DFT (r2SCAN) run on B4 Hf1 Mg1 (Pmmm, No. 47), titanium-on-hafnium substitution, 25% Ti finished: lattice constant a = 3.103 Å, cell length b = 3.444 Å, c-axis length = 5.350 Å, mean dopant-site bond length (CN = 12) = 2.466 Å, relative change in volume per atom = -1.736 %
AM05 run on Hf2 Pd1 (Fm-3m, No. 225), neutral interstitial oxygen atom, 24-atom cell finished: density of electronic states g(E) within roughly 0.4 eV on either side of the Fermi level = 1.225 states/eV per atom
DFT (PBEsol) run on Hg3 Mg1 S4 (P3m1, No. 156) finished: bulk modulus = 59 GPa
vdW-DF2 run on Co1 Ge1 Ni1 Si1 (Pmc2_1, No. 26), (010) surface, 17.5 Å film finished: density of electronic states g(E) within roughly 0.2 eV on either side of the Fermi level = 0.356 states/eV per atom
DFT-LDA run on CdSiO3 (C2/m), (100) surface, 20.2 Å film (remark: doubtful: it includes the strain energy of another functional's geometry) finished: surface energy = 0.44 J/m2
MACE-MPA-0+D3(BJ) (machine-learned potential) run on beryllium dichloride (P-3m1, No. 164), 2D form, 2 layers finished: cleavage energy E_cl = 0.24 J/m2
DFT (r2SCAN) run on delafossite copper indium oxide (R-3m, No. 166), (10-10) surface, 6.8 Å film finished: calculated E_gap = 0.00 eV
DFT (r2SCAN) run on As1 Ga1 In1 N1 (P3m1, No. 156) finished: density of electronic states g(E) within roughly 0.2 eV on either side of the Fermi level = 0.081 states/eV per atom